Simulation summary

Formula & Space group & Case & Theory & Result \\
\hline
CdIr3 & Imm2 & - & MACE-MPA-0 (machine-learned potential) & Γ-point frequency of the computational cell's topmost phonon branch 191.3 cm^-1 \\
tetragonal K$_{5}$RbOTe$_{2}$ & I4mm & - & r2SCAN & Γ-point frequency of the computational cell's topmost phonon branch 333.1 cm^-1; ΔH$_{mix}$ relative to Rb$_{6}$OTe$_{2}$ (Fm$\bar{3}$m) and K$_{6}$OTe$_{2}$ (Fm$\bar{3}$m) 2.531 meV atom⁻¹ \\
cubic Sr$_{2}$LuBiO$_{6}$ & Fm$\bar{3}$m & - & r²SCAN+D3(BJ) & Γ-point frequency of the computational cell's topmost phonon branch 774.0 cm^-1 \\
orthorhombic ordered Zn$_{0.25}$Cd$_{0.75}$Te & Amm2 & - & PBEsol & Γ-point frequency of the computational cell's topmost phonon branch 172.6 cm^-1; ΔH$_{mix}$ relative to ZnTe (P42/mnm) and CdTe (P42/mnm) 9.620 meV atom⁻¹ \\
CdHgZn4S2Te4 & C222 & - & HSE06 & Γ-point frequency of the computational cell's topmost phonon branch 253.6 cm^-1; ΔH$_{mix}$ relative to CdZn$_{2}$STe$_{2}$ (I$\bar{4}$m2) and HgZn$_{2}$STe$_{2}$ (I$\bar{4}$m2) 0.001 meV atom⁻¹ \\
CsCl-type ammonium chloride & P$\bar{4}$3m & - & r2SCAN & Γ-point frequency of the computational cell's topmost phonon branch 3232 cm^-1 \\
tetragonal strontium thiogallate & I422 & - & HSE06 & Γ-point frequency of the computational cell's topmost phonon branch 403.6 cm^-1 \\
tetragonal CsKCa$_{2}$Sb$_{2}$ & P4mm & - & LDA & Γ-point frequency of the computational cell's topmost phonon branch 229.7 cm^-1 \\
orthorhombic CdSnS$_{2}$ & Pmc2$_{1}$ & in the unit cell of PbSnS$_{2}$ & r²SCAN+rVV10 & Γ-point frequency of the computational cell's topmost phonon branch 279.9 cm^-1 \\
CaLaAlSi & Amm2 & - & PET-OMat-S (machine-learned potential) & Γ-point frequency of the computational cell's topmost phonon branch 322.9 cm^-1 \\
CuHg2AlSe2S2 & Fmm2 & - & PBEsol+D3(BJ) & Γ-point frequency of the computational cell's topmost phonon branch 419.2 cm^-1; ΔH$_{mix}$ relative to CuHg$_{2}$AlS$_{4}$ (I$\bar{4}$2m) and CuHg$_{2}$AlSe$_{4}$ (I$\bar{4}$2m) 3.639 meV atom⁻¹ \\
Cd5STeSe3 & P1 & - & HSE06 & Γ-point frequency of the computational cell's topmost phonon branch 258.5 cm^-1; ΔH$_{mix}$ relative to Cd$_{5}$STe$_{4}$ (I$\bar{4}$) and Cd$_{5}$SSe$_{4}$ (I$\bar{4}$) 5.047 meV atom⁻¹ \\
orthorhombic LiCuS & Cmcm & - & PET-OMat-S+D3(BJ) (machine-learned potential) & Γ-point frequency of the computational cell's topmost phonon branch 385.0 cm^-1 \\
trigonal BaHOBr & P3m1 & - & r²SCAN+D4 & Γ-point frequency of the computational cell's topmost phonon branch 3731 cm^-1 \\
rhombohedral ordered YSe$_{0.5}$S$_{0.5}$ & R3m & - & PET-OMat-S (machine-learned potential) & Γ-point frequency of the computational cell's topmost phonon branch 305.5 cm^-1 \\
orthorhombic FrCs$_{3}$Br$_{4}$Cl$_{4}$ & Amm2 & - & HSE06 & Γ-point frequency of the computational cell's topmost phonon branch 260.4 cm^-1; ΔH$_{mix}$ relative to FrBrCl (C2/m) and CsBrCl (C2/m) 0.452 meV atom⁻¹ \\